Computed values

crystal, space group, functional, bulk modulus [GPa]
skutterudite Co2Sn3Se3, -, r²SCAN, 91
C5H10N2O2, P21/c, r²SCAN+rVV10, 15
Rh3Sn4, C2/m, r²SCAN, 120
HfTaB4, P6/mmm, r²SCAN, 286
MnCu2Al3, P4/mmm, r²SCAN, 127
Hf2Fe3Si4, Cmce, r²SCAN, 181
BaAuIn3, I4mm, r²SCAN, 52
ScTiNiSi2, C2/m, r²SCAN, 146